* trigonal ScAl(BO3)2 (space group No. 149): r²SCAN shear modulus of elasticity 106 GPa, modulus of elasticity in tension 269 GPa